First-principles data

* tetragonal strontium tungstate, substitutional Ir on the W site (Ir_W), site fraction 1/4: TASK computed widest gap near the Fermi level 1.832 eV, computed gap between filled and empty levels 0.487 eV